At the HSE06@PBE level, CdZnSiO4 (Imma) shows a computed band gap of 2.73 eV.

At the HSE06@PBE level, Al2CH2 (I-4m2) shows a computed band gap of 2.35 eV.

At the WC level, Cd6SSe5 (P3m1) shows a computed band gap of 0.43 eV.

According to DFT-r2SCAN, Nb5TaC3N3 (Cm) has a computed band gap of 0.00 eV.

According to HSE06@PBE, ZrHfS4 (P21/c) has a computed band gap of 1.36 eV.

According to HSE06@PBE, NaBiHf2O6 (P4mm) has a computed band gap of 4.27 eV.

According to DFT-PBE, ZrTi2VSi4 (Pmmm) has a computed band gap of 0.00 eV.

According to r2SCAN+SOC, ScBP2 (P-3m1) has a computed band gap of 0.00 eV.

At the HSE06@PBE level, Cs2CdSnBr5Cl (Amm2) (on the lattice of Cs2PbSnBr5Cl) shows a computed band gap of 1.49 eV.

According to DFT-PBE, Pb3STe2 (P-3m1) has a computed band gap of 0.66 eV.

According to DFT-PBEsol, MoCrN2 (P3m1) (-0.5% biaxial strain in the (0001) plane) has a computed band gap of 0.00 eV.

At the DFT (LDA) level, an ultrathin sheet of Al2SeS (+1% biaxial strain in its plane) shows a computed band gap of 1.93 eV.

At the DFT-HSE06 level, Ba3Sn2TiO9 (P4/mmm) shows a computed band gap of 3.03 eV.

At the GW (G0W0@PBE) level, zinc-blende CdS (F-43m) (+0.75% biaxial strain in the (111) plane) shows a computed band gap of 1.87 eV. Experiment gives unstrained CdS (sphalerite, F-43m) a band gap of 2.42 eV (298 K).

According to DFT-PBEsol, Pb2SnZrO6 (P4/mmm) (at 9 GPa) has a computed band gap of 2.42 eV.

According to GW (G0W0@PBE), rutile TiO2 (P42/mnm) has a computed band gap of 3.06 eV. Experiment gives TiO2 (P42/mnm) a band gap of 3.0 eV (rutile).